{"formula": "GeBi2Se4", "sg": "R3m", "xc": "LDA", "harmonic mean of the directional hole effective masses [m_0]": 0.481}
{"formula": "CeCl6La", "sg": "P-6", "xc": "PBEsol", "lattice parameter a [Å]": 7.436, "lattice parameter c [Å]": 4.242}
{"formula": "ordered Hf0.8Zr0.2C", "sg": "R-3m", "case": "neutral zirconium on the hafnium site (Zr_Hf) (site 2 of 2), 30-site supercell", "xc": "SCAN", "N(E) within ~0.4 eV of EF [states/eV per atom]": 0.129}
{"formula": "CoCu2Ni", "sg": "I-4m2", "xc": "SevenNet-0 (machine-learned potential)", "lowest q = 0 optical phonon frequency ν_opt (minus sign if imaginary) [cm-1]": 141.7}
{"formula": "AsB2Co4PW4", "sg": "Pm", "xc": "PBEsol", "ΔHf [eV atom⁻¹]": -0.37}
{"formula": "α-Ga2O3", "sg": "R-3c", "case": "nitrogen on the oxygen site (N_O), 4.17% N-doped", "xc": "PBEsol", "total spin magnetic moment of the cell [μB]": 1, "maximum atom-resolved spin moment [μB]": 0.532}
{"formula": "Si3H", "case": "sheet, with F for the outermost H", "xc": "WC", "ionization energy [eV]": 6.59}
{"formula": "In3Ga3Se2STe3", "case": "sheet", "xc": "PBE", "remark": "doubtful", "ionization energy [eV]": 4.75}
{"formula": "In4S2SeTe", "sg": "Pm", "case": "nanosheet, 1-layer slab", "xc": "LDA", "remark": "doubtful: it includes the strain energy of another functional's geometry", "ΔHf [eV atom⁻¹]": -0.45}
{"formula": "HfS3TeZr", "sg": "P3m1", "case": "arsenic on the sulfur site (As_S) (site 3 of 3), 16.7% As-doped", "xc": "PBE+D3(BJ)", "lattice parameter a [Å]": 3.642, "lattice parameter c [Å]": 11.94, "average distance from the dopant site to its 3 nearest neighbors [Å]": 2.746, "change in average atomic volume [%]": -1.891}
{"formula": "InGaSe2", "sg": "P-3m1", "case": "sheet, 2 layers", "xc": "PBE+D3(BJ)", "mean nearest-neighbour (NN) spacing [Å]": 2.571, "out-of-plane distance between the outermost atoms [Å]": 13.30, "average interlayer distance d [Å]": 8.287}
{"formula": "MoNbSe8W2", "sg": "Pmm2", "case": "antimony on the selenium site (Sb_Se) (next to 2 Nb and 1 W), 12.5% Sb-doped", "xc": "PBE+D3(BJ)", "remark": "doubtful: the average over energy may be far from the value at the Fermi level itself, and can even change the other way", "N(E) within ~0.4 eV of EF [states/eV per atom]": 0.289}
{"formula": "ordered Ga0.5Al0.5Sb(11-20)", "sg": "R3m", "case": "6.6 Å thin film", "xc": "r2SCAN", "remark": "doubtful: it includes the strain energy of another functional's geometry", "E_surf [J m-2]": 0.64}
{"formula": "BN", "sg": "P-6m2", "case": "nanosheet, 1-layer slab", "xc": "LDA", "harmonic mean of the directional hole effective masses [m_0]": 0.626}
{"formula": "1T-TaSe2", "sg": "P-3m1", "xc": "r2SCAN", "remark": "doubtful: it includes the strain energy of another functional's geometry", "ΔHf [eV atom⁻¹]": -0.87}
{"formula": "Al2BeNi3(010)", "sg": "Cmmm", "case": "12.0 Å thin film", "xc": "PBE", "work function φ [eV]": 4.63}